First-principles data

Within PBE0-D3(BJ), the gas-phase reaction Rh(MeCp)(chd) → Rh(cyclo[CH2CHCHCHCHCH]) + cyclo[C(CH3)CHCH2CHCH] (chd: 1,3-cyclohexadiene) is found to have a TS imaginary mode frequency (absolute value) of 1496 cm^-1, a length of the breaking C-H bond in the transition state of 1.362 Å, a length of the breaking Rh-C bond in the transition state of 2.813 Å and a C···H distance in the TS geometry (bond making) of 1.408 Å. the gas-phase reaction LaCp3 + H2O → LaCp2(OH) + CpH was studied in PBE0-D3(BJ), where its transition-state imaginary wavenumber (magnitude) equals 896 cm^-1, its O-H distance of the breaking bond at the TS equals 1.403 Å, its La-C distance of the breaking bond at the TS equals 3.112 Å, its TS C-H bond distance (bond being made) equals 1.285 Å and its TS La-O bond distance (bond being made) equals 2.333 Å. Within PBE0-D3(BJ), the gas-phase reaction Hf(tBu)Cl3 → HfHCl3 + Me2C=CH2 is found to have a transition-state imaginary wavenumber (magnitude) of 339 cm^-1, a C-H distance of the breaking bond at the TS of 1.745 Å, a Hf-C distance of the breaking bond at the TS of 2.531 Å and a TS Hf-H bond distance (bond being made) of 1.841 Å. Within PBE0-D3(BJ), the gas-phase reaction Ta(NMe2)5 + HF → TaF(NMe2)4 + HNMe2 is found to have a transition-state imaginary wavenumber (magnitude) of 173 cm^-1, a F-H distance of the breaking bond at the TS of 1.080 Å, a Ta-N distance of the breaking bond at the TS of 2.212 Å, a TS N-H bond distance (bond being made) of 1.357 Å and a TS Ta-F bond distance (bond being made) of 2.923 Å. Within PBE0-D3(BJ), the gas-phase reaction BF3 + H2O → BF2(OH) + HF is found to have a transition-state imaginary wavenumber (magnitude) of 997 cm^-1, an O-H distance of the breaking bond at the TS of 1.269 Å, a B-F distance of the breaking bond at the TS of 1.653 Å, a TS F-H bond distance (bond being made) of 1.118 Å and a TS B-O bond distance (bond being made) of 1.493 Å. the gas-phase reaction Zn(iPr)2 → ZnH(iPr) + propene was studied in PBE0-D3(BJ), where its transition-state imaginary wavenumber (magnitude) equals 854 cm^-1, its C-H distance of the breaking bond at the TS equals 1.633 Å, its Zn-C distance of the breaking bond at the TS equals 2.093 Å and its TS Zn-H bond distance (bond being made) equals 1.671 Å. Within PBE0-D3(BJ), the gas-phase reaction Hf(vinyl)(OMe)3 → HfH(OMe)3 + C2H2 is found to have a transition-state imaginary wavenumber (magnitude) of 394 cm^-1, a C-H distance of the breaking bond at the TS of 1.869 Å, a Hf-C distance of the breaking bond at the TS of 2.490 Å and a TS Hf-H bond distance (bond being made) of 1.892 Å. the gas-phase reaction SnCl3(NEt2) → SnCl3(NHEt) + C2H4 was studied in PBE0-D3(BJ), where its transition-state imaginary wavenumber (magnitude) equals 1238 cm^-1, its C-H distance of the breaking bond at the TS equals 1.672 Å, its N-C distance of the breaking bond at the TS equals 1.538 Å and its TS N-H bond distance (bond being made) equals 1.157 Å. the gas-phase reaction TiI4 + SiH4 → TiHI3 + SiH3I was studied in PBE0-D3(BJ), where its transition-state imaginary wavenumber (magnitude) equals 239 cm^-1, its Si-H distance of the breaking bond at the TS equals 1.637 Å, its Ti-I distance of the breaking bond at the TS equals 2.832 Å, its TS Ti-H bond distance (bond being made) equals 1.808 Å and its TS I-Si bond distance (bond being made) equals 2.720 Å. the gas-phase reaction Ti(OEt)4 + NH3 → Ti(NH2)(OEt)3 + EtOH was studied in PBE0-D3(BJ), where its transition-state imaginary wavenumber (magnitude) equals 873 cm^-1, its N-H distance of the breaking bond at the TS equals 1.342 Å, its Ti-O distance of the breaking bond at the TS equals 2.137 Å, its TS O-H bond distance (bond being made) equals 1.146 Å and its TS Ti-N bond distance (bond being made) equals 2.108 Å. Within PBE0-D3(BJ), the gas-phase reaction RhHF2 → RhF + HF is found to have a transition-state imaginary wavenumber (magnitude) of 1096 cm^-1, a Rh-H distance of the breaking bond at the TS of 1.593 Å, a Rh-F distance of the breaking bond at the TS of 2.000 Å and a TS F-H bond distance (bond being made) of 1.296 Å. the gas-phase reaction TeHPh → Te + C6H6 was studied in PBE0-D3(BJ), where its transition-state imaginary wavenumber (magnitude) equals 822 cm^-1, its Te-H distance of the breaking bond at the TS equals 1.775 Å, its Te-C distance of the breaking bond at the TS equals 2.230 Å and its TS C-H bond distance (bond being made) equals 1.381 Å. the gas-phase reaction P(OEt)3 + NH3 → P(NH2)(OEt)2 + EtOH was studied in PBE0-D3(BJ), where its transition-state imaginary wavenumber (magnitude) equals 114 cm^-1, its N-H distance of the breaking bond at the TS equals 1.641 Å, its P-O distance of the breaking bond at the TS equals 1.996 Å, its TS O-H bond distance (bond being made) equals 1.009 Å and its TS P-N bond distance (bond being made) equals 1.885 Å. the gas-phase reaction Zr(nPr)(NMe2)3 → ZrH(NMe2)3 + propene was studied in PBE0-D3(BJ), where its transition-state imaginary wavenumber (magnitude) equals 311 cm^-1, its C-H distance of the breaking bond at the TS equals 1.812 Å, its Zr-C distance of the breaking bond at the TS equals 2.572 Å and its TS Zr-H bond distance (bond being made) equals 1.912 Å. the gas-phase reaction MoF4 + NH3 → MoF3(NH2) + HF was studied in PBE0-D3(BJ), where its transition-state imaginary wavenumber (magnitude) equals 71 cm^-1, its N-H distance of the breaking bond at the TS equals 1.706 Å, its Mo-F distance of the breaking bond at the TS equals 3.057 Å, its TS F-H bond distance (bond being made) equals 0.954 Å and its TS Mo-N bond distance (bond being made) equals 1.975 Å. the gas-phase reaction ScCl3 + H2O → ScCl2(OH) + HCl was studied in ωB97M-V, where its transition-state imaginary wavenumber (magnitude) equals 159 cm^-1, its O-H distance of the breaking bond at the TS equals 1.672 Å, its Sc-Cl distance of the breaking bond at the TS equals 2.643 Å, its TS Cl-H bond distance (bond being made) equals 1.351 Å and its TS Sc-O bond distance (bond being made) equals 1.912 Å. the gas-phase reaction SiF3(NHEt) → SiHF3 + HN=CHMe was studied in PBE0-D3(BJ), where its transition-state imaginary wavenumber (magnitude) equals 666 cm^-1, its C-H distance of the breaking bond at the TS equals 1.874 Å, its Si-N distance of the breaking bond at the TS equals 1.822 Å and its TS Si-H bond distance (bond being made) equals 1.634 Å. the gas-phase reaction Hf(vinyl)Cl3 → HfHCl3 + C2H2 was studied in PBE0-D3(BJ), where its transition-state imaginary wavenumber (magnitude) equals 147 cm^-1, its C-H distance of the breaking bond at the TS equals 2.017 Å, its Hf-C distance of the breaking bond at the TS equals 2.498 Å and its TS Hf-H bond distance (bond being made) equals 1.832 Å. the gas-phase reaction AlMe2(NHMe) → AlHMe2 + HN=CH2 was studied in PBE0-D3(BJ), where its transition-state imaginary wavenumber (magnitude) equals 288 cm^-1, its C-H distance of the breaking bond at the TS equals 2.028 Å, its Al-N distance of the breaking bond at the TS equals 2.043 Å and its TS Al-H bond distance (bond being made) equals 1.674 Å. Within PBE0-D3(BJ), the gas-phase reaction Sb(vinyl)3 → SbH(vinyl)2 + C2H2 is found to have a transition-state imaginary wavenumber (magnitude) of 754 cm^-1, a C-H distance of the breaking bond at the TS of 1.330 Å, a Sb-C distance of the breaking bond at the TS of 2.949 Å and a TS Sb-H bond distance (bond being made) of 1.969 Å. Within PBE0-D3(BJ), the gas-phase reaction B(nPr)Cl2 → BHCl2 + propene is found to have a transition-state imaginary wavenumber (magnitude) of 330 cm^-1, a C-H distance of the breaking bond at the TS of 1.833 Å, a B-C distance of the breaking bond at the TS of 1.772 Å and a TS B-H bond distance (bond being made) of 1.224 Å. Within PBE0-D3(BJ), the gas-phase reaction Hf(OMe)3(OtBu) → Hf(OH)(OMe)3 + Me2C=CH2 is found to have a transition-state imaginary wavenumber (magnitude) of 1526 cm^-1, a C-H distance of the breaking bond at the TS of 1.252 Å, an O-C distance of the breaking bond at the TS of 2.160 Å and a TS O-H bond distance (bond being made) of 1.423 Å. the gas-phase reaction SiEt4 + NH3 → SiEt3(NH2) + C2H6 was studied in PBE0-D3(BJ), where its transition-state imaginary wavenumber (magnitude) equals 757 cm^-1, its N-H distance of the breaking bond at the TS equals 1.109 Å, its Si-C distance of the breaking bond at the TS equals 2.441 Å, its TS C-H bond distance (bond being made) equals 1.659 Å and its TS Si-N bond distance (bond being made) equals 1.911 Å. Within PBE0-D3(BJ), the gas-phase reaction TeH(tBu) → Te + isobutane is found to have a transition-state imaginary wavenumber (magnitude) of 944 cm^-1, a Te-H distance of the breaking bond at the TS of 1.697 Å, a Te-C distance of the breaking bond at the TS of 2.533 Å and a TS C-H bond distance (bond being made) of 1.483 Å. the gas-phase reaction SeH(NiPr2) → SeH(NHiPr) + propene was studied in PBE0-D3(BJ), where its transition-state imaginary wavenumber (magnitude) equals 1144 cm^-1, its C-H distance of the breaking bond at the TS equals 1.675 Å, its N-C distance of the breaking bond at the TS equals 1.583 Å and its TS N-H bond distance (bond being made) equals 1.148 Å. the gas-phase reaction Hf(NEt2)4 + HF → HfF(NEt2)3 + HNEt2 was studied in PBE0-D3(BJ), where its transition-state imaginary wavenumber (magnitude) equals 100 cm^-1, its F-H distance of the breaking bond at the TS equals 1.047 Å, its Hf-N distance of the breaking bond at the TS equals 2.139 Å, its TS N-H bond distance (bond being made) equals 1.415 Å and its TS Hf-F bond distance (bond being made) equals 2.843 Å. Within PBE0-D3(BJ), the gas-phase reaction Hf(NHMe)(NMe2)3 → HfH(NMe2)3 + HN=CH2 is found to have a transition-state imaginary wavenumber (magnitude) of 169 cm^-1, a C-H distance of the breaking bond at the TS of 2.369 Å, a Hf-N distance of the breaking bond at the TS of 2.414 Å and a TS Hf-H bond distance (bond being made) of 1.920 Å. the gas-phase reaction Mg(NMe2)2 → MgH(NMe2) + MeN=CH2 was studied in PBE0-D3(BJ), where its transition-state imaginary wavenumber (magnitude) equals 453 cm^-1, its C-H distance of the breaking bond at the TS equals 1.854 Å, its Mg-N distance of the breaking bond at the TS equals 2.101 Å and its TS Mg-H bond distance (bond being made) equals 1.812 Å. the gas-phase reaction SiF3(NiPr2) → SiHF3 + iPrN=CMe2 was studied in PBE0-D3(BJ), where its transition-state imaginary wavenumber (magnitude) equals 605 cm^-1, its C-H distance of the breaking bond at the TS equals 1.860 Å, its Si-N distance of the breaking bond at the TS equals 1.817 Å and its TS Si-H bond distance (bond being made) equals 1.619 Å. the gas-phase reaction Fe(iPr-amd)3 + H2O → Fe(OH)(iPr-amd)2 + HiPr-amd (iPr-amd: N,N'-diisopropylacetamidinato) was studied in PBE0-D3(BJ) (remark: a ground state's spin is unsure), where its transition-state imaginary wavenumber (magnitude) equals 969 cm^-1, its O-H distance of the breaking bond at the TS equals 1.216 Å, its Fe-N distance of the breaking bond at the TS equals 2.929 Å, its TS N-H bond distance (bond being made) equals 1.262 Å and its TS Fe-O bond distance (bond being made) equals 1.949 Å. the gas-phase reaction Ti(OEt)4 + H2O → Ti(OH)(OEt)3 + EtOH was studied in PBE0-D3(BJ), where its transition-state imaginary wavenumber (magnitude) equals 817 cm^-1, its O-H distance of the breaking bond at the TS equals 1.244 Å, its Ti-O distance of the breaking bond at the TS equals 2.064 Å, its TS O-H bond distance (bond being made) equals 1.155 Å and its TS Ti-O bond distance (bond being made) equals 2.081 Å. the gas-phase reaction Rh(MeCp)(C2H4)2 + H2 → RhH(C2H4)2 + MeCpH was studied in PBE0-D3(BJ), where its transition-state imaginary wavenumber (magnitude) equals 1106 cm^-1, its H···H separation in the TS geometry for the bond undergoing cleavage equals 1.170 Å, its Rh-C distance of the breaking bond at the TS equals 2.716 Å, its TS C-H bond distance (bond being made) equals 1.451 Å and its TS Rh-H bond distance (bond being made) equals 1.629 Å.